At the HSE06+D3(BJ) level, ZrTi3Te8 (space group R-3m) shows a calculated band gap of 0.00 eV.
According to DFT (PBEsol), substitutional N on the O site in Rb2OsO2F4 (space group C2/m) (substituted fraction x = 1/8) (remark: doubtful) has a calculated max. energy gap near EF of 1.080 eV.